InBPSb [P3m1], -3.6% strain along [1-100], no Poisson relaxation / PBEsol+D3 / calculated electronic band gap 0.0 eV
CsAlSe2O8 [P-3m1], at a pressure of 8 GPa / DFT-PBEsol / calculated electronic band gap 3.2 eV
calcium hydride [Fm-3m] / DFT-PBEsol / calculated electronic band gap 0.0 eV
RhAlCu2 [Pmm2], -2% isotropic strain within the (001) plane / DFT-PBEsol / calculated electronic band gap 0.0 eV